[SevenNet-0 (machine-learned potential)] Cd3Hg3S2Se4 in P3m1, trigonal: bulk modulus K = 45 GPa
[PBEsol] AsMgNi in F-43m, cubic, cell parameters taken from NiZnAs: bulk modulus K = 136 GPa
[HSE06] V3IrN in Pm-3m: bulk modulus K = 305 GPa
[PBEsol] Pd2Ge3 in P63/mmc: bulk modulus K = 121 GPa
[PET-OMat-S (machine-learned potential)] FePt5 in C2/m, monoclinic: bulk modulus K = 166 GPa
[MACE-MPA-0 (machine-learned potential)] CoRh5 in P4/mmm, tetragonal: bulk modulus K = 266 GPa
[r2SCAN] FePtSe4 in P2_1/c, monoclinic (remark: doubtful): bulk modulus K = 122 GPa
[r2SCAN] AsP2Sr in P-1, triclinic, cell parameters taken from BaAsP2: bulk modulus K = 29 GPa
[PBEsol] Al8Pb in I4/mmm: bulk modulus K = 68 GPa
[BEEF-vdW] MgZrN2 in I41/amd: bulk modulus K = 184 GPa
[MACE-MPA-0 (machine-learned potential)] GaIn3P2Sb2 in Pm, monoclinic: bulk modulus K = 47 GPa
[PBEsol] argutite (GeO2): bulk modulus K = 231 GPa; vs experiment: bulk modulus 265 GPa (rutile, single crystal, isothermal, K' assumed 4, diamond anvil cell XRD)
[PBEsol] HfPRh in Pnma, orthorhombic: bulk modulus K = 227 GPa
[PBEsol] NbNi6Ti5 in Immm, orthorhombic: bulk modulus K = 180 GPa
[HSE06+D3(BJ)] C17H10N5O8Se4 in P-1 (remark: doubtful: the cell isn't fully relaxed): bulk modulus K = 14 GPa
[PBEsol] CoNi4 in I4/m, tetragonal: bulk modulus K = 233 GPa